{"formula": "MgSn2Sb2(100) slab", "sg": "Cmc2_1", "case": "7.1 Å film", "xc": "HSE", "remark": "doubtful: this k-mesh is coarse for a metal", "work function φ [eV]": 4.40}
{"formula": "Rb2AuBi", "sg": "Cmcm", "case": "Au-site Mg, 25% Mg", "xc": "optB88-vdW", "calculated max. energy gap near E_F [eV]": 0.543, "calculated gap between the highest occupied and lowest unoccupied levels [eV]": 0.000}
{"formula": "Ga5AlSb6", "sg": "Pmm2", "xc": "r2SCAN-L", "calculated max. energy gap near E_F [eV]": 0.476, "calculated gap between the highest occupied and lowest unoccupied levels [eV]": 0.476}
{"formula": "In2Ga2N3As(11-20) slab", "sg": "R3m", "case": "5.3 Å film", "xc": "GGA-PBEsol", "ionization potential [eV]": 5.01}
{"formula": "AlB2-type magnesium diboride", "case": "Mg-site Lu, 1 in 24", "xc": "r²SCAN", "substitution energy E_sub [eV]": -1.65}
{"formula": "La3Pt9AlB2", "sg": "P-3m1", "case": "Lu substituting for La (6-fold site), 1 in 6", "xc": "r²SCAN", "DOS near E_F (about ±0.4 eV) [states/eV per atom]": 0.297}
{"formula": "InAlSeS", "sg": "Cm", "xc": "HSE", "remark": "doubtful: it includes the strain energy of another functional's geometry", "formation energy per atom [eV atom⁻¹]": -0.83}
{"formula": "ordered Hf0.5Ti0.5Ag", "sg": "P4mm", "case": "Hf-site Nb, 1 in 8", "xc": "r²SCAN", "substitution energy E_sub [eV]": 0.71}
{"formula": "Sc2NiAg(110) slab", "sg": "P4/mmm", "case": "4.5 Å film", "xc": "BEEF-vdW", "DOS near E_F (about ±0.2 eV) [states/eV per atom]": 1.048}
{"formula": "SrSeO3", "sg": "P21/m", "case": "(100) surface, 4.2 Å film", "xc": "HSE", "calculated direct band gap [eV]": 5.426}
{"formula": "TiRu2Pt2Al3(110) slab", "sg": "P4mm", "case": "6.5 Å film", "xc": "PET-OMat-S (machine-learned potential)", "surface energy [J/m2]": 1.63}
{"formula": "LiSrCuF6", "sg": "P312", "xc": "r2SCAN+rVV10", "highest spin magnetic moment among all atomic sites [μ_B]": 1.239}
{"formula": "K2HgTe2(001) slab", "sg": "C2/m", "case": "8.4 Å film", "xc": "HISS", "calculated bandgap energy [eV]": 2.91}
{"formula": "Fr2ScAgCl6", "sg": "Fm-3m", "xc": "GGA-PBEsol", "remark": "doubtful", "m_e* [mₑ]": 6.02}
{"formula": "KZnP(11-20) slab", "sg": "P-6m2", "case": "12.1 Å film", "xc": "r²SCAN", "ionization potential [eV]": 3.76}
{"formula": "CsKNiC4N4", "sg": "C2/c", "case": "neutral K vacancy, 44-atom cell, from the pure elements", "xc": "r²SCAN", "E_form [eV]": 4.80}
{"formula": "L12 TiPt3", "case": "Ti-site Li, 1 in 8", "xc": "MACE-MPA-0 (machine-learned potential)", "substitution energy E_sub [eV]": 0.97}
{"formula": "HfSn3S4Se4", "sg": "P3m1", "case": "neutral Sn vacancy (site 1 of 3), 36-atom cell, from the pure elements", "xc": "PET-OMat-S+D3(BJ) (machine-learned potential)", "E_form [eV]": 2.22}
{"formula": "InSb5Se4Te5", "sg": "Cm", "case": "2D sheet, 2 layers", "xc": "rVV10", "cleavage energy [J/m2]": 0.40}
{"formula": "WMoSSe3", "sg": "P2_1/m", "case": "2D sheet, 4 layers", "xc": "r2SCAN+D3(BJ)-ATM", "m_e* [mₑ]": 1.20}
{"formula": "Mg2Cd2ZnS5", "sg": "Cm", "xc": "GGA-PBEsol", "V/N [Å³/atom]": 22.6}
{"formula": "TaNb2W8(001) slab", "sg": "C2/m", "case": "13.7 Å film", "xc": "r2SCAN+SOC", "surface energy [J/m2]": 3.68}
{"formula": "AgCd2AlTe4", "sg": "I-42m", "xc": "GGA-PBEsol", "calculated max. energy gap near E_F [eV]": 0.862, "calculated gap between the highest occupied and lowest unoccupied levels [eV]": 0.862}
{"formula": "Y2Zr2N3(001) slab", "sg": "C2/m", "case": "5.5 Å film", "xc": "DFT-LDA", "calculated bandgap energy [eV]": 0.00}
{"formula": "MgVGaO4", "sg": "Imma", "case": "neutral Mg vacancy, 28-atom cell", "xc": "HSE", "total spin magnetic moment of the cell [μ_B]": 6, "highest spin magnetic moment among all atomic sites [μ_B]": 1.221}
{"formula": "Zr4VC2N3", "sg": "Imm2", "case": "neutral C vacancy (site 1 of 2), 30-atom cell", "xc": "PBEsol+DMFT", "largest long-lived d-shell local moment in the paramagnetic state [μ_B]": 0.397, "largest instantaneous d-shell magnetic moment [μ_B]": 1.817}
{"formula": "Sc6MoAs2(10-10) slab", "sg": "P-62m", "case": "6.3 Å film", "xc": "r²SCAN", "DOS near E_F (about ±0.2 eV) [states/eV per atom]": 0.698}
{"formula": "rock salt neodymium phosphide", "xc": "GGA-PBEsol", "net magnetization [Bohr magnetons per atom]": 1.49}
{"formula": "SrPdP", "sg": "I4_1md", "xc": "GGA-PBEsol", "DOS near E_F (about ±0.2 eV) [states/eV per atom]": 0.430, "modulus of rigidity (Hill average) [GPa]": 37.47, "polycrystalline Young's modulus (Hill) [GPa]": 98.12, "elastic stiffness coefficient c11 [GPa]": 119.8, "elastic stiffness coefficient c12 [GPa]": 55.45, "elastic stiffness coefficient c13 [GPa]": 67.61}
{"formula": "AgBS2(001) slab", "sg": "C2/c", "case": "11.6 Å film", "xc": "r²SCAN", "calculated bandgap energy [eV]": 2.18}
{"formula": "Ta2Nb4As3P3", "sg": "C2", "case": "neutral P antisite on the As site (next to 4 Nb and 2 Ta), 36-atom cell", "xc": "HSE", "calculated gap between the highest occupied and lowest unoccupied levels [eV]": 0.000}
{"formula": "Fe9Al8In4", "sg": "P1", "xc": "HSE", "remark": "doubtful: it includes the strain energy of another functional's geometry", "mixing enthalpy with respect to C2/m Fe3Al4 and C2/m Fe3In4 [meV per atom]": 43.05}